PdTi₆Sb (space group Pm3̄) | r²SCAN (remark: doubtful) | EPC constant λ: 0.393 | electron mean free path at 300 K: 3.038 nm
AlInGaZr (space group Pmmm) | r²SCAN | EPC constant λ: 0.634 | electron mean free path at 300 K: 6.437 nm
Au7Rh (space group Fm-3m), on the lattice of Ir7Rh | r²SCAN | EPC constant λ: 0.120 | electron mean free path at 300 K: 29.63 nm
Zn3ScS4 (space group Cmmm) | PBEsol | EPC constant λ: 0.314 | electron mean free path at 300 K: 8.005 nm